DFT results

- Sr2AuZn (space group Amm2): DFT-LDA theoretical band gap 0.00 eV